{"compound": "MgZn11Al", "space_group": "C2/m", "method": "r2SCAN", "calculated band gap [eV]": 0.00}
{"compound": "CrV2Se6", "space_group": "C2/m", "method": "r²SCAN+rVV10", "E_f [eV per atom]": -0.77}
{"compound": "Mn3CoSi", "space_group": "P213", "method": "r2SCAN", "average Mn Bader charge [e]": 0.39, "average Co Bader charge [e]": -0.78, "average Si Bader charge [e]": -0.39}
{"compound": "Pb3Bi2Se6", "space_group": "R-3m", "method": "HSE06", "calculated minimum direct energy gap [eV]": 0.87, "calculated E_g (with SOC) [eV]": 0.27, "calculated E_g^dir (with SOC) [eV]": 0.27}
{"compound": "C6H8MnN2O4S", "space_group": "Cmcm", "method": "r²SCAN+rVV10", "calculated density [g cm⁻³]": 2.17}
{"compound": "CdGeI4", "space_group": "C2/m", "method": "r²SCAN+rVV10", "average Bader volume per Cd atom [Å³]": 18.6, "average Bader volume per Ge atom [Å³]": 19.2, "average Bader volume per I atom [Å³]": 44.1}
{"compound": "Zr3Co2Ir", "space_group": "Cmmm", "method": "r2SCAN", "imaginary part of the interband dielectric function at 0.5 eV": 43, "imaginary part of the interband dielectric function at 0.75 eV": 33, "imaginary part of the interband dielectric function at 1 eV": 24, "imaginary part of the interband dielectric function at 1.25 eV": 20, "imaginary part of the interband dielectric function at 1.5 eV": 18, "imaginary part of the interband dielectric function at 2 eV": 17}
{"compound": "Zr5C4N", "space_group": "Immm", "method": "r2SCAN", "mean imaginary dielectric constant ε₂ due to interband transitions at wavelengths of 800 to 2500 nm": 9.7}
{"compound": "Ag6Al5", "space_group": "Cm", "method": "r2SCAN", "E_f [eV per atom]": -0.01}
{"compound": "LaIr2GaSn", "space_group": "P4/nmm", "method": "r2SCAN", "calculated band gap [eV]": 0.00}
{"compound": "YAgZnF6", "space_group": "P-31c", "method": "r2SCAN", "bandgap pressure coefficient α_P [meV/GPa]": -55.8, "calculated derivative of the band gap with respect to ln V [eV]": 2.08, "calculated volume deformation potential of the minimum direct band gap [eV]": 2.08, "inverse volume compressibility [GPa]": 37.3}
{"compound": "Ho2CF2", "space_group": "P-3m1", "method": "r2SCAN", "electron effective mass [m0]": 0.54}